Computed values

A Sn<sub>Ga</sub>-V<sub>Ga</sub> pair in zinc-blende gallium arsenide (F-43m, #216) (spin-1/2 center with charge -1 and roughly C1 symmetry) was studied in PBEsol on HSE06 geometries (remark: probably depends on the cell's size; sensitive to the k-mesh), where its net spin magnetization summed over all As sites equals 0.83 electrons, its net spin magnetization summed over all Ga sites equals 0.17 electrons and its net spin magnetization summed over all Sn sites equals 0.00 electrons.